Calculated properties

According to PBEsol, Ba2Zn2GeSn (P-6m2) (+3% uniaxial strain along [0001]) (remark: doubtful) has an energy relative to the unstrained cell of 4.674 meV/atom.
At the PET-OMAD-S (machine-learned potential) level, Ga4Al3InAs6P2 (Cm) shows an elastic Debye temperature of 329.8 K.
According to BLYP, a 2D form of CdBr2 has an electron affinity of 4.27 eV.
According to vdW-DF, SrHg2InBi (C2/m) (+2% (010) biaxial strain, out-of-plane dimension fixed) (remark: doubtful) has a density of states within about 0.2 eV of the Fermi level of 0.242 states/eV per atom.
At the r2SCAN level, NbRu2Li (Fm-3m) shows a volume of 14.1 Å³/atom.
At the HSE06 level, Cr2Ir (Fd-3m) shows a volume of 12.0 Å³/atom.
At the PBEsol level, Mn2Co3Si (Cmmm) shows a volume of 10.9 Å³/atom.
According to PBEsol, ScTi2Fe3 (P4/mmm) has a lattice constant a of 2.951 Å, a lattice constant c of 8.965 Å, a density of 6.555 g/cm³ and a mean distance to the nearest neighbour of 2.529 Å.
According to HSE06, Co4CdIn3 (P4/mmm) has a density of states within about 0.2 eV of the Fermi level of 0.244 states/eV per atom, a shear modulus (Hill average) of 79.00 GPa, a Young's modulus (Hill average) of 200.6 GPa, an elastic constant C11 of 227.0 GPa, an elastic constant C12 of 106.4 GPa and an elastic constant C13 of 103.8 GPa.
According to r2SCAN, Ge5C3 (P-4m2) has a reflectance at 589 nm of 28.93 %, a refractive index at 589 nm of 2.733, an extinction coefficient at 589 nm of 1.203, a refractive index at 193 nm of 1.474 and an extinction coefficient at 193 nm of 2.861.
According to r2SCAN, Au4MnTe4 (I-42m) has a net moment of 0.45 μB/atom.
At the SevenNet-0 (machine-learned potential) level, MoCu2 (I4/mmm) shows a lowest optical phonon at the zone centre (negative if imaginary) of 116.7 cm⁻¹.